crystal; space group; system; functional; work function [eV]
InCo3N; No. 221; (111) surface plane; r2SCAN meta-GGA; 4.74